Formula & Space group & Theory & Near-Fermi-level density of states (DOS, window half-width ≈ 0.4 eV) [states/eV per atom] \\
\hline
Co2LuGe2 & Fmmm & GGA-PBEsol & 0.650 \\
AuCuLaGe2 & F222 & HSEsol & 0.209 \\